DFT results

At the DFT-PBEsol level, the band of the Si-H stretch of SiH bonded to three Si (2 modes per cell) at the reacting site before the step SiH2Cl2(g) → SiH2Cl* + Cl* (at two bonded surface atoms (bare Ge and bare Ge)) on (110)-oriented silicon with hydrogen surface termination outside the reaction site (cell area 1.3 nm²) shows an intensity-weighted band center in the harmonic approximation of 2078 cm-1.
According to RPBE at r2SCAN's lattice, C on Si's site next to Sn on Si's site in alpha-quartz SiO2 (P3221) (charge +1, C1 symmetry, local vibrational mode: the 2nd highest of 2) (remark: its lab check passed, but had no case like this) has a harmonic vibrational frequency of 1422 cm-1.